Computed values

Calculations on a Si atom (bonded to 4 Si at 2.36 Å; 8.0 Å into the Si from the interface) in a stack of SiO<sub>2</sub>-covered Si(111) with HSE06 (remark: one small model of the interface) yield a silicon partial atomic charge (IAO scheme, ground state) of 0.00 e.
With HISS, we obtain for a vacancy of O next to interstitial H in wurtzite ZnO (P63mc) (net spin 0 μB at charge +3 and 1 μB at charge +2, in a metastable form at charge +3) (remark: one charge is never the lowest (negative U); the pair isn't bound at some charges; such values missed their lab check) a vertical excitation energy from the defect level to the CBM, initial charge state +2 of 2.94 eV and a vertical emission energy for recombination of a valence band hole with the defect in charge state +2 of 0.53 eV.